Calculated properties

DFT-PBEsol gives CN3Nb2Ta2(11-20) (P-3m1, No. 164) (6.1 Å thick film) a specific surface energy of 2.69 J/m2.

PET-MAD-S 1.6 (machine-learned potential) gives ordered Mg0.5Zn2.5Hf2(110) (P4/mmm, No. 123) (6.9 Å thick film) a specific surface energy of 1.79 J/m2.

optB88-vdW predicts that CaLaS2(110) (P4/mmm, No. 123) (11.5 Å thick film) (remark: doubtful: it includes the strain energy of another functional's geometry) has a specific surface energy of 0.74 J/m2.

HISS gives the (11-20) surface of NiAuAgIn2 (P3m1) (4.4 Å film) (remark: doubtful: it includes the strain energy of another functional's geometry) a specific surface energy of 0.85 J/m2.

hybrid DFT (HSE06) gives eta-N2Ti3(11-20) (7.5 Å thick film) (remark: doubtful: it includes the strain energy of another functional's geometry) a specific surface energy of 2.85 J/m2.

DFT-PBEsol gives the (100) surface of BaCaGe (Pnma) (12.7 Å film) a specific surface energy of 0.88 J/m2.

DFT-PBEsol gives Co3NiPd3(11-20) (R3m, No. 160) (3.9 Å thick film) a specific surface energy of 2.21 J/m2.

vdW-DF-C09 gives the (100) surface of LaRuIrP2 (P4/nmm) (8.4 Å film) (remark: doubtful: it includes the strain energy of another functional's geometry) a specific surface energy of 1.90 J/m2.